Calculated properties

formula & symmetry & system & theory & remark & result \\
\hline
amorphous In-Ga oxide (In:Ga = 3:1) & - & In atom (bonded to 5 O at 2.07 to 2.18 Å), defect-free, quenched sample 3 & r2SCAN with semicore states & such values missed their lab check, which had only other elements; a learned potential made the glass & nuclear quadrupole interaction constant C_Q(¹¹⁵In) -228 MHz \\
gas-phase dissociative ionization e⁻ + GaCl2(dmae) → GaCl(dmae)⁺ + Cl + 2 e⁻ & - & dmae: 2-dimethylaminoethoxo & B2GP-PLYP-D3(BJ)//ωB97X-D3(BJ) & not checked against measurements & thermochemical threshold Eth(0 K) 10.58 eV \\
rutile-structured TiO₂ with Ti-site Zr substitution (1 in 8 f.u.) & - & P1̄ film in (101) orientation, in-plane lattice locked to IrO₂, ideal rutile coordinate system, one domain, fixed cell at 0 K & r2SCAN+rVV10 with PBEsol's Born charges and ε∞ & this method missed its lab check; for one orientation of the dopants; undoped rutile TiO2 comes out much too soft & isotropic average of the static dielectric tensor 207; static dielectric constant perpendicular to the film 338; a-axis static dielectric constant 216; static permittivity in the b direction 137; total (ionic + electronic) dielectric constant in the c direction 269 \\
polar orthorhombic (Pca21) Hf0.5Zr0.5O2 with Ce on 18.8% of the cation sites & - & stress-free, one quasi-random Hf13Zr13Ce6O64 cell, uniform polarization reversal with the polar and spacer layers swapping roles & r2SCAN & the same calculation in r2SCAN+rVV10 missed its lab check; real films switch at far lower fields & ideal coercive field from the steepest point of the switching energy profile, forward 6.9 MV/cm; Ec (intrinsic, max. path slope, backward) 7.3 MV/cm \\
In in place of one Si atom in the top plane of the Ru/Si-terminated CsCl-type RuSi(110) surface & - & - & rev-vdW-DF2 & this method missed its lab check on pure metals & substitutional impurity formation energy (μ_In set by gaseous InH₃ minus 3/2 H₂, μ_Si by bulk solid Si) -2.12 eV; seg. energy (ref. like site at depth 4.2 Å, negative favors this site) -2.19 eV \\
platinum diffusion in bulk face-centered cubic copper & - & - & RPBE & the same calculation in r2SCAN missed its lab check & migration energy of the Pt–vacancy pair on Cu sites 1.09 eV \\
aqueous reaction Si(OH)₃-OH + NH₂O⁻ (Si–O bond scission) & - & with 3 extra explicit water molecules and 1 M etchant, via an associative route & DLPNO-CCSD(T)/CBS//B3LYP-D4 plus ωB97M-V/SMD solvation & this method missed its lab check; the change with temperature is unreliable & log10 of the Eyring rate constant per bond (s⁻¹) at 80 °C and 1 M etchant 1.6 \\
polar orthorhombic HfO₂ containing Ce on 6.25% of the cation sites in a planar arrangement, adjacent cation planes normal to the b axis being filled in turn & - & no applied stress or strain, modeled with a Hf₃₀Ce₂O₆₄ cell & HSE06 & not checked against measurements & average high-frequency dielectric constant ε∞ 4.50 \\
gaseous B(GeH3)Cl2⁻ & - & doublet, anion of: dichloro(germyl)borane & ωB97X-D3(BJ) & - & zero-point vibrational energy 0.764 eV; harmonic wavenumber of the lowest-frequency vibration 106 cm⁻¹; highest vibrational frequency in the harmonic approximation 2078 cm⁻¹ \\
hydrogen transfer from adsorbed SiH₂N(CH₃)₂ to the Si-terminated TiSi(210) surface (b < c < a setting) to form adsorbed SiHN(CH₃)₂ & - & - & harmonic transition-state theory on optB88-vdW//rev-vdW-DF2 & the same calculation in rev-vdW-DF2 missed its lab check on barriers & log10(k1/s⁻¹), forward step, T = 200 °C 10.2; log10(k1/s⁻¹), forward step, T = 300 °C 10.7; log10(k1/s⁻¹), forward step, T = 400 °C 11.1; 300 °C reverse rate constant per site at unit coverages, log10(k/s⁻¹) 11.2 \\
elementary step MoO(OH)Cl₂* → MoOCl₂* + OH* on the Mo/N termination of β-Mo₂N(001) & - & - & rev-vdW-DF2 & - & molybdenum-oxygen distance in the activated complex (bond being broken) 3.17 Å; transition-state imaginary-mode wavenumber with immobile slab atoms, sign dropped 149 cm⁻¹; net QTAIM charge on the adsorbate in the transition state -1.52 e; ZPE correction to the forward barrier -0.05 eV \\
gas-phase dissociative ionization e⁻ + GaMe2(SH) → GaMe(SH)⁺ + CH3 + 2 e⁻ & - & - & CCSD(T)//ωB97X-D3(BJ) & not checked against measurements & thermochemical threshold Eth(0 K) 9.85 eV \\
NH₂/NH-terminated amorphous Si₃N₄ (4.3 NH₂/nm², 4.3 NH/nm²) & - & reaction N-H* + MoO2Cl2 → N-MoO2Cl* + HCl at a full inhibitor layer of acetic acid (bound by AcOH + NH2* → C2H3O2* + NH3; 4.3 per nm²), less one molecule per cell,, 1.16 nm² surface unit cell, gas-phase pressure of 10 Pa & transition-state theory on ωB97M-V//r2SCAN+rVV10 & not checked against measurements; its edge-sharing tetrahedra may be unusually reactive; one patch of a glass that a learned potential made; the slab has a lower form; with estimated vibrations & Arrhenius activation energy Ea with the adsorbed state as initial state, T = 400 °C 1.31 eV; log10(k/s⁻¹) from the adsorbed state at 400 °C 3.4; log10(k_−1/s⁻¹) for the reverse step at 400 °C 9.8; Arrhenius desorption energy E_des of the gaseous product, T = 400 °C 0.36 eV; log10(k_des/s⁻¹) of the gaseous product at 400 °C 12.7; lg of the reactive collision probability at the surface at 400 °C -3.9 \\
ferroelectric Pca2_1 HfO₂(001) film sandwiched between N-terminated MoN(0001) electrodes under short-circuit conditions & - & 8 cation planes thick, NiAs-type MoN strained to fit the film, abrupt single-domain model, polarization counted from cubic fluorite, polarity named as it started, at the interface that the polarization points toward & r2SCAN+rVV10 & not checked against measurements; the electrode is strained by up to 5.7%; the film didn't stay uniform, so its phase and any polarization are only the starting ones; an electrode reconstructed; the film reconstructed here & areal density of contacts between oxygen in the film and molybdenum in the electrode 1.3 per nm²; shortest distance from a film oxygen atom to an electrode molybdenum atom 1.97 Å; average O(film)–Mo(electrode) contact distance 1.97 Å; areal density of contacts between hafnium in the film and nitrogen in the electrode 15.3 per nm²; shortest distance from a film hafnium atom to an electrode nitrogen atom 2.11 Å; average Hf(film)–N(electrode) contact distance 2.44 Å \\
clean TiN(100) & - & C atom (bonded to 3 H and C) of intact adsorbed BuNH2, θ = 0.86 nm⁻² & r2SCAN on r2SCAN+rVV10 geometries & - & initial-state Bader charge of C (no core hole) 0.04 e \\
wurtzite Al0.75Sc0.25N with Y on 2.08% of the cation sites & - & stress-free, one quasi-random Al35Sc12YN48 cell & r2SCAN+rVV10 & - & effective number of nearest neighbors of N 3.8; average first-shell bond length of N 1.935 Å \\
reaction MoHCp(CO)2* → MoCp(CO)2* + H* on Mo(110) & - & - & harmonic transition-state theory on RPBE//rev-vdW-DF2 & - & log10(k1/s⁻¹), forward step, T = 200 °C 13.0; log10(k1/s⁻¹), forward step, T = 300 °C 13.1; log10(k1/s⁻¹), forward step, T = 400 °C 13.1; 300 °C reverse rate constant per site at unit coverages, log10(k/s⁻¹) 9.3 \\
monoclinic HfO₂ & - & Mo atom occupying a Hf lattice site (MoHf), μ_tot(q = 0) = 2 μB, μ_tot(q = -1) = 3 μB & HISS & such values missed their lab check & classical (Franck-Condon) emission energy for radiative electron capture at charge 0 0.64 eV; E_opt (vertical), electron photoionization to the conduction band from charge -1 3.57 eV \\
gas-phase ion-pair formation e⁻ + Mo(CO)3(PMe3) → Mo(CO)3⁻ + PMe3⁺ + e⁻ & - & - & PBE0-D3(BJ)//ωB97X-D3(BJ) & not checked against measurements & thermochemical threshold Eth(0 K) 8.15 eV \\
(114)[1-10] symmetric tilt grain boundary in θ-CuAl2 & - & - & r2SCAN & - & largest interstitial void radius, measured to the nearest nucleus 2.12 Å \\
polar orthorhombic Hf₀.₅Zr₀.₅O₂ (S.G. 29, Pca21), 1.56% O site vacancies, uncompensated & - & (111)-oriented film at 0% biaxial strain, single Hf₁₆Zr₁₆O₆₃ special quasirandom structure & r2SCAN+rVV10 & - & average transverse effective charge Z*T of Hf 5.29 e; average transverse effective charge Z*T of Zr 5.21 e; average transverse effective charge Z*T of O -2.67 e \\
amorphous In-Zn-O with In:Zn = 5:1 & - & O atom (neighbours In at 2.15 Å (which has 6 O), In at 2.18 Å (5 O), In at 2.20 Å (4 O), In at 2.56 Å (6 O); 3.33 Å from the defect) at an O vacancy (charge +1; the missing O was bonded to 3 In; nearest metals In at 2.1 Å, In at 2.5 Å, In at 2.6 Å, In at 3.1 Å and In at 3.3 Å) & r2SCAN & not checked against measurements; a learned potential made the glass; it may ionize in a larger cell; this form is never the stable one in HSE06 & ¹⁷O isotropic hfcc -74.0 MHz; ¹⁷O hyperfine principal value (smallest in magnitude) -64.0 MHz; ¹⁷O hyperfine coupling Ayy (intermediate-magnitude principal value) -65.0 MHz; principal ¹⁷O HFCC (largest in magnitude) -93.0 MHz \\
InGaZnO4 & P2/m & Tc on Ga's site, Ga and Zn ordered in rows, charge +2, spin 1, about Cs symmetry, nucleus: Tc with 5 O at 1.78 to 2.10 Å, part of the defect and with the most spin & HSE06 & - & Voronoi spin population of the atom 1.487 electrons; integrated s spin density inside the atomic PAW sphere 0.006 electrons; d contribution to the site's PAW-sphere spin magnetisation 1.437 electrons; f-projected spin magnetization within the atom's PAW sphere 0.001 electrons \\
In-substituted polar orthorhombic Hf₀.₅Zr₀.₅O₂ with In on 12.5% of cation sites and 3.12% of the O sites vacant to compensate it & - & zero external stress, random alloy modelled by one Hf₁₄Zr₁₄In₄O₆₂ SQS & r2SCAN+rVV10 & - & cell volume per cation 33.78 Å^3; mean polar off-site displacement of the anion sublattice from fluorite 0.227 Å \\
the reaction ScCp3* + H* → ScCp2* + CpH* on Al/Sc-terminated Al3Sc(111) & - & - & harmonic transition-state theory on optB88-vdW//rev-vdW-DF2 & the same calculation in rev-vdW-DF2 missed its lab check on barriers; only an estimate, as no saddle converged & 200 °C forward rate constant per site at unit coverages, log10(k/s⁻¹) -6.7; 300 °C forward rate constant per site at unit coverages, log10(k/s⁻¹) -3.3; 400 °C forward rate constant per site at unit coverages, log10(k/s⁻¹) -0.9; 300 °C reverse rate constant per site at unit coverages, log10(k/s⁻¹) -1.2 \\
diamond cubic Si & Fd-3m & Au on Si's site next to interstitial F, charge 0, spin 1, about Cs symmetry, nucleus: Si with 4 Si at 2.36 Å, 3.72 Å from the atom with the most spin, mean of 2 alike & HSE06 & the ground state is unsure; the isotropic part lacks core polarization & ²⁹Si a_iso -8.27 MHz; ²⁹Si dipolar hyperfine coupling T (A∥ = a_iso + 2T) -1.36 MHz \\
clean (110) surface of tungsten & - & reaction MoF6 → MoF5* + F* at a full inhibitor layer of trimethoxy(propyl)silane (bound by Si(nPr)(OMe)3 → SiC5H13O2* + CH2O* + ½ H2; 2.0 per nm²), supercell area of 1.48 nm² & rev-vdW-DF2//r2SCAN+rVV10 & not checked against measurements; from a constrained structure, not a true saddle; the inhibitors move aside, over an unknown barrier & apparent barrier (transition state vs. separated reactants) -2.00 eV; change in transition-state energy due to the inhibitor (inhibited − uninhibited, most favorable site on each) 0.61 eV \\
cyclo[C(CH(CH₃)₂)CH₂CH₂C(CH₃)CHCH]* → cyclo[C(CH(CH₃)₂)CHCH₂C(CH₃)CHCH]* + H* on Ru(0001) & - & - & rev-vdW-DF2 & not checked against measurements & reaction energy at infinite separation of the adsorbed species -0.86 eV \\
alpha-quartz SiO₂ & P3₂21 & Mg atom occupying a Si lattice site next to the F interstitial (Mg_Si–Fᵢ), charge -2, spin 1/2, about C1 symmetry, nucleus: Mg with 4 O at 1.89 to 2.19 Å and 1 F at 2.09 Å, part of the defect, 2.19 Å from the atom with the most spin & PBEsol on HSE06 geometries & the isotropic part lacks core polarization & ²⁵Mg isotropic hyperfine coupling constant 1.43 MHz; ²⁵Mg axial hyperfine parameter b (A∥ = a + 2b) -0.48 MHz \\
polar orthorhombic (Pca2_1) ZrO₂, Al on 3.12% of cation sites, Gd on 3.12% of cation sites, compensating O vacancies on 1.56% of O sites & - & zero external stress, random alloy modelled by one Zr₃₀AlGdO₆₃ SQS & r2SCAN+rVV10 & - & effective number of nearest neighbors of O 3.3; average first-shell bond length of O 2.132 Å \\
In-Ga-Zn oxide (amorphous, 2:1:1 metal atomic ratio) & - & O atom (bonded to 2 In and 2 Ga; to 1 In and 2 Ga without the defect; 3.10 Å from the defect) at an O vacancy holding two H (charge +2; as one H on metal and a hydroxyl; the missing O was bonded to 1 In, 1 Ga and 2 Zn; nearest metals In at 1.8 Å, Zn at 2.0 Å, Zn at 2.2 Å, Ga at 2.4 Å and Zn at 3.6 Å) & HSE06 on r2SCAN geometries & such values missed their lab check; a learned potential made the glass & C_Q (e²qQ/h) of ¹⁷O 2.90 MHz \\
the aqueous cleavage of the Si-C bond of Si(CH2SiH3)2F-CH2SiH3 (a cluster model of SiC or SiCO) by OH⁻ & - & 3 further explicit waters, etchant at 1 mol/L, associative path & r2SCAN-D4/SMD//B3LYP-D4 & this method missed its lab check & maximum Gibbs energy rise from the reactants or any minimum to a later transition state at 25 °C 102.4 kJ/mol; log10 of the Eyring rate constant per bond (s⁻¹) at 25 °C and 1 M etchant -5.1 \\